Simulation summary

r²SCAN+rVV10 predicts that TlPb2YBr8 (P2/m) has a calculated minimum vertical band gap in the presence of SOC of 2.68 eV.